Simulation summary

Compound & Space group & System & Functional & Result \\
\hline
monoclinic Cr₃N₂ & C2/m & O atom occupying a N lattice site (site 2 of 3), substitution level 1/18 & DFT-PBEsol & density of states within about 0.4 eV of the Fermi energy 0.836 states/eV per atom \\
tetragonal LiBaNb₂O₆ & P4/mmm & - & DFT-PBEsol & density of states within about 0.4 eV of the Fermi energy 0.172 states/eV per atom \\
tetragonal TiPt₂Al & P4/mmm & (110) face, film thickness 4.0 Å & EAM (force field) & specific surface energy 1.78 J/m² \\
V3RuRh4 & Amm2 & neutral V vacancy (site 1 of 3), 32-atom cell & DFT-PBEsol & density of states within about 0.4 eV of the Fermi energy 1.034 states/eV per atom; spin polarization near the Fermi level -0.11 %; total spin magnetic moment of the cell 0.928 μ_B; maximum site-projected spin moment 0.317 μ_B \\